DFT results

Crystal  Case  Functional  Remark  E(+4/+2) − E$_{V}$ in terms of the 4H-SiC valence band edge [eV]  E(+3/+2) − E$_{V}$ in terms of the 4H-SiC valence band edge [eV]
Si vacancy with added 2 H near the interface of nitrided SiO2 on 4H-SiC(11-20)  distance 2.2 Å from interface 1 into 4H-SiC  TASK  one site in one model; one charge is only metastable; the passivant doesn't stay bonded at the defect; the defect moves or rebonds away from this site; includes a wider rearrangement of the stack; its rebonding leaves an atom further out short of a bond; its depth differs with its charge; the same calculation in HSE06 missed its lab check  -0.79  -1.96